Calculated properties

Q: What does r2SCAN meta-GGA give for orthorhombic Au2Cs3I [Immm]?
A: The volume is 52.1 Å³/atom.